Q: What does DFT-PBEsol give for the (001) surface of Ti5WRu6 [Immm] (12.9 Å film)?
A: The work function φ is 4.59 eV.

Task: estimate the DFT-PBEsol result for a (100)-oriented surface of IrRh2Zn intermetallic [No. 119] (3.8 Å thick film).
Answer: work function φ 5.01 eV

Q: What does DFT-HSE06 give for a (001)-oriented surface of LaRhSi2 (lanthanum rhodium silicide) [No. 63] (6.3 Å thick film)?
A: The work function φ is 3.84 eV.

Q: What does HISS give for a (100)-oriented surface of Rh3In intermetallic [No. 139] (5.9 Å thick film)?
A: The work function φ is 4.86 eV.

Task: estimate the r2SCAN+SOC result for the (11-20) Sc2TeS surface [No. 194] (5.7 Å thick film).
Answer: work function φ 3.24 eV

Q: What does DFT-r2SCAN give for the point defect Ga(Zn) in a sheet of SnZnSSe (sublattice concentration 1/9) (remark: doubtful)?
A: The work function φ is 3.93 eV.

Task: estimate the r2SCAN+SOC result for a (110)-oriented surface of Ba3Ca intermetallic [No. 123] (10.1 Å thick film).
Answer: work function φ 2.44 eV

Q: What does DFT-r2SCAN give for a (001) film of RhSb (about 10 Å thick, with Bi for the outermost Sb)?
A: The work function φ is 4.28 eV.

Q: What does vdW-DF-cx give for a (11-20)-oriented surface of Sc4Ir2Si (scandium iridium silicide) [No. 166] (11.3 Å thick film)?
A: The work function φ is 3.05 eV.

Q: What does DFT-PBEsol give for a (100)-oriented surface of Ta3Mo intermetallic [No. 129] (9.7 Å thick film)?
A: The work function φ is 3.93 eV.

Task: estimate the DFT-PBEsol result for a (110) film of Y3ScIn4 intermetallic (about 10 Å thick, with aluminum in place of the outermost indium).
Answer: work function φ 3.54 eV

Q: What does DFT-r2SCAN give for a (100)-oriented surface of NiAl2 intermetallic [No. 139] (4.0 Å thick film)?
A: The work function φ is 4.42 eV.

Q: What does DFT-r2SCAN give for a (010)-oriented surface of Y3GaSe2 (yttrium gallium selenide) [No. 71] (8.6 Å thick film)?
A: The work function φ is 3.31 eV.

Q: What does DFT-r2SCAN give for a (100)-oriented surface of VNbO4 (vanadium niobium oxide) [No. 35] (9.9 Å thick film)?
A: The work function φ is 4.43 eV.

Task: estimate the DFT-r2SCAN result for a (101)-oriented surface of Sc5Ru4In intermetallic [No. 123] (9.4 Å thick film).
Answer: work function φ 3.59 eV

Task: estimate the DFT-PBEsol result for a (11-20)-oriented surface of BaCuZn2 intermetallic [No. 160] (4.3 Å thick film).
Answer: work function φ 2.93 eV

Q: What does AM05 give for the (10-10) surface of CrRhAs [P-62m] (22.1 Å film) (remark: not the ground state)?
A: The work function φ is 4.04 eV.

Q: What does DFT-r2SCAN give for a (10-10)-oriented surface of Hf2Pd3In intermetallic [No. 164] (12.0 Å thick film)?
A: The work function φ is 4.19 eV.

Q: What does optB88-vdW give for the (110) surface of Sr2In3Bi2 [C2/m] (14.2 Å film)?
A: The work function φ is 3.00 eV.

Task: estimate the HISS result for a (10-10) film of Sc3Pt2Ga3 intermetallic (ca. 12 Å thick, in the ordered crystal's own setting, outermost Pt sites occupied by Ir).
Answer: work function φ 3.33 eV

Q: What does DFT-r2SCAN give for the (110) surface of TaW2Mo4 [I4mm] (8.9 Å film)?
A: The work function φ is 4.68 eV.

Task: estimate the rMS-RPBEl result for a (001)-oriented surface of VGe (vanadium germanide) [No. 198] (7.2 Å thick film).
Answer: work function φ 4.11 eV

Task: estimate the r2SCAN+rVV10 result for a (110)-oriented surface of RhPdZnGa intermetallic [No. 99] (6.4 Å thick film).
Answer: work function φ 4.79 eV

Q: What does r2SCAN+SOC give for a (001)-oriented surface of TiTaMo2 intermetallic [No. 63] (6.7 Å thick film)?
A: The work function φ is 4.72 eV.